Calculations on Mg1 Tb2 [I4/mmm, no. 139] with r²SCAN (remark: 4f moments left out) yield a magnetization M of 0.27 μB per atom. With r²SCAN, we obtain for Pb5Hf3Ti2O15 [Cm] (remark: with spin-orbit coupling) a ΔE vs. competing phases of 32 meV atom⁻¹. With r²SCAN, we obtain for Au2 Ba1 Ga2 [Pnma, no. 62] an incompressibility of 61 GPa. Calculations on the point defect Cᵢ in Hf12 N7 Ti1 [R3̄, no. 148] with r²SCAN yield a binding energy of a single interstitial C atom of 2.60 eV, a volume change on inserting one C atom of 2.7 Å3 and a ΔM_tot of the cell on adding one C atom of 0.00 μ_B. With GGA-PBEsol, we obtain for Si3 Y4 Zr1 [P3̄1m, no. 162] a formation energy from the elements of -0.77 eV per atom. With r²SCAN, we obtain for a (001) slab of Fe3 Pd8 [I4/mmm, no. 139] (slab: large) a ΔE_CO* (r2SCAN) of -1.219 eV. With HSE06, as a correction to r2SCAN+rVV10, we obtain for the (110) surface of Cu3NbTe2Se2 [Cmm2] an IP (HSE06, most stable facet) of 4.71 eV and a HSE06 electron affinity of 3.16 eV. With r²SCAN, we obtain for a (210) slab of Ge1 Th1 [Pnma, no. 62] a surface energy per unit area of 1.08 J/m^2. With r²SCAN, we obtain for In1 Ti2 W1 [Fm3̄m, no. 225] an incompressibility of 159 GPa. With r²SCAN, we obtain for Li1 Nd2 Si2 [P4/mbm, no. 127] an incompressibility of 64 GPa. Calculations on the point defect V_N⁰ in La4 N1 Zn2 [Fd3̄m, no. 227] (under nitrogen-rich conditions) with r²SCAN yield an E_f of 3.03 eV. With HSE, we obtain for Ag1 Cs1 S3 [C2/c, no. 15] a theoretical band-gap energy of 2.15 eV.